Simulation summary

Compound; Method; Remark; Thermochemical onset at 0 K [eV]
dissociative electron attachment to gas-phase LaCl3(C2H4) yielding Cl⁻ and LaCl2(C2H4); ωB97M-V//ωB97X-D3(BJ); not checked against measurements; 1.24